We ran ωB97M-V/SMD//B3LYP-D4 with 12 explicit outer waters on the aqueous equilibrium [Sn(C2H3O2)(OH)3(H2O)2] + C2H4O2 ⇌ [Sn(C2H3O2)2(OH)2(H2O)2] + H2O (ligand, in any protonation state: acetate) (remark: not checked against measurements, and ωB97M-V/SMD's mean absolute error on binding constants is 2.5 log units) and found that its log10 of the equilibrium constant at 25 °C is 0.6 and its standard Gibbs energy of reaction at 25 °C is -3.2 kJ/mol. When the aqueous equilibrium [Hf(OH)6]²⁻ + C2H6O2 ⇌ [Hf(C2H5O2)(OH)5]²⁻ + H2O (ligand, in any protonation state: ethylene glycol) is calculated with PBE0-D3(BJ)/SMD//B3LYP-D4 with no outer waters (remark: not checked against measurements, and ωB97M-V/SMD's mean absolute error on binding constants is 9.3 log units), the log10 of the equilibrium constant at 25 °C is 1.4. We ran LC-ωPBE-D3(BJ)/SMD//B3LYP-D4 with no outer waters on the displacement of 2 H₂O from [Hf(OH)₂(H₂O)₆]²⁺(aq) by C₂H₄O₃(aq) to form [Hf(C₂H₂O₃)(H₂O)₆]²⁺(aq) (ligand, in any protonation state: glycolate) (remark: not checked against measurements, and ωB97M-V/SMD's mean absolute error on binding constants is 9.3 log units) and found that its log10 of the equilibrium constant at 25 °C is 7.2. We ran ωB97M-V/C-PCM//B3LYP-D4 with no outer waters on the complex formation equilibrium C₂H₅NO₂ + [TiO(C₂H₅NO₂)(H₂O)₄]²⁺ ⇌ [TiO(C₂H₅NO₂)₂(H₂O)₃]²⁺ + H₂O in aqueous medium (ligand, in any protonation state: glycinate) (remark: not checked against measurements, and ωB97M-V/SMD's mean absolute error on binding constants is 9.3 log units) and found that its log10 of the equilibrium constant at 25 °C is 11.9. When the reaction [Ge(OH)₆]²⁻ + C₆H₆O ⇌ [Ge(C₆H₅O)(OH)₅]²⁻ + H₂O in aqueous solution (ligand, in any protonation state: phenolate) is calculated with LC-ωPBE-D3(BJ)/SMD//B3LYP-D4 with no outer waters (remark: not checked against measurements, and ωB97M-V/SMD's mean absolute error on binding constants is 9.3 log units), the log10 of the equilibrium constant at 25 °C is 0.5. We ran ωB97M-V/C-PCM//B3LYP-D4 with no outer waters on the aqueous equilibrium [TiO(OH)4]²⁻ + C4H6O5 ⇌ [Ti(C4H3O5)(OH)3]²⁻ + 2 H2O (ligand, in any protonation state: L-malate) (remark: not checked against measurements, and ωB97M-V/SMD's mean absolute error on binding constants is 9.3 log units) and found that its log10 of the equilibrium constant at 25 °C is 29.4. When the conversion of [MoO(OH)₃(H₂O)] to [MoO(C₅H₇O₂)(OH)₂(H₂O)] in water with uptake of C₅H₈O₂ and release of H₂O (ligand, in any protonation state: acetylacetonate) is calculated with LC-ωPBE-D3(BJ)/SMD//B3LYP-D4 with no outer waters (remark: not checked against measurements, and ωB97M-V/SMD's mean absolute error on binding constants is 9.3 log units), the log10 of the equilibrium constant at 25 °C is 3.3. When the binding of neutral C₉H₇NO to [Zr(OH)₄(H₂O)₂] in water yielding [Zr(C₉H₆NO)(OH)₃(H₂O)] and 2 H₂O (ligand, in any protonation state: 8-hydroxyquinolinate) is calculated with ωB97M-V/C-PCM//B3LYP-D4 with no outer waters (remark: not checked against measurements, and ωB97M-V/SMD's mean absolute error on binding constants is 9.3 log units), the log10 of the equilibrium constant at 25 °C is 7.7. When the aqueous equilibrium [Mo(OH)4(H2O)2] + C2H2O4 ⇌ [Mo(C2O4)(OH)2(H2O)2] + 2 H2O (ligand, in any protonation state: oxalate) is calculated with ωB97M-V/SMD//B3LYP-D4 with no outer waters (remark: not checked against measurements, and ωB97M-V/SMD's mean absolute error on binding constants is 9.3 log units), the log10 of the equilibrium constant at 25 °C is 14.4 and the standard Gibbs energy of reaction at 25 °C is -82.3 kJ/mol. When the aqueous equilibrium [ReO3(OH)(H2O)] + C2H2O4 ⇌ [ReO3(C2HO4)(H2O)2] (ligand, in any protonation state: oxalate) is calculated with ωB97M-V/SMD//B3LYP-D4 with no outer waters (remark: not checked against measurements, and ωB97M-V/SMD's mean absolute error on binding constants is 9.3 log units), the log10 of the equilibrium constant at 25 °C is -3.8 and the standard Gibbs energy of reaction at 25 °C is 21.7 kJ/mol. We ran ωB97M-V/SMD//B3LYP-D4 with 12 explicit outer waters on the equilibrium in water between reactants [WO₂(C₂H₄NO₂)(OH)₂]⁻ + C₂H₅NO₂ and products [WO₃(C₂H₄NO₂)(C₂H₅NO₂)]⁻ + H₂O (ligand, in any protonation state: glycinate) (remark: not checked against measurements, and ωB97M-V/SMD's mean absolute error on binding constants is 2.5 log units) and found that its log10 of the equilibrium constant at 25 °C is -0.1 and its standard Gibbs energy of reaction at 25 °C is 0.6 kJ/mol. When the binding of neutral C₆H₆O₂ to [Sn(C₆H₄O₂)(OH)₂(H₂O)₂] in water yielding [Sn(C₆H₄O₂)₂(H₂O)₂] and 2 H₂O (ligand, in any protonation state: catecholate) is calculated with r2SCAN-D4/SMD//B3LYP-D4 with no outer waters (remark: not checked against measurements, and ωB97M-V/SMD's mean absolute error on binding constants is 9.3 log units), the log10 of the equilibrium constant at 25 °C is 1.6. We ran ωB97M-V/SMD//B3LYP-D4 with 12 explicit outer waters on the reaction of [Ru(OH)₄(H₂O)₂] with NO₃⁻ and H⁺ in water to give [Ru(NO₃)(OH)₃(H₂O)₂] and H₂O (ligand, in any protonation state: nitrate) (remark: not checked against measurements, and ωB97M-V/SMD's mean absolute error on binding constants is 2.5 log units) and found that its log10 of the equilibrium constant at 25 °C is 0.4 and its standard Gibbs energy of reaction at 25 °C is -2.1 kJ/mol. When the equilibrium in water between reactants [AsO₂(H₃SiO₄)(OH)]⁻ + H₄SiO₄ and products [AsO₂(H₃SiO₄)₂]⁻ + H₂O (ligand, in any protonation state: silicate) is calculated with ωB97M-V/C-PCM//B3LYP-D4 with no outer waters (remark: not checked against measurements, and ωB97M-V/SMD's mean absolute error on binding constants is 9.3 log units), the log10 of the equilibrium constant at 25 °C is 0.5. We ran ωB97M-V/C-PCM//B3LYP-D4 with no outer waters on the aqueous equilibrium [Pt(OH)4(H2O)2] + C6H5N3 ⇌ [Pt(C6H5N3)(OH)4(H2O)] + H2O (ligand, in any protonation state: benzotriazole) (remark: not checked against measurements, and ωB97M-V/SMD's mean absolute error on binding constants is 9.3 log units) and found that its log10 of the equilibrium constant at 25 °C is 7.5. When the binding of C₂H₂O₄ to aqueous [Sb(OH)₆]⁻, giving [Sb(C₂O₄)(OH)₄]⁻ with release of 2 H₂O (ligand, in any protonation state: oxalate) is calculated with DLPNO-CCSD(T)/CBS//B3LYP-D4 plus ωB97M-V/SMD solvation with no outer waters (remark: not checked against measurements, and ωB97M-V/SMD's mean absolute error on binding constants is 9.3 log units), the log10 of the equilibrium constant at 25 °C is 12.1.